r²SCAN gives Zr6IrTeSe in No. 190 a calculated band gap of 0.0 eV. GGA-PBEsol gives the (11-20) surface of Cd2SSe in P3m1 (6.3 Å film) a calculated band gap of 1.9 eV.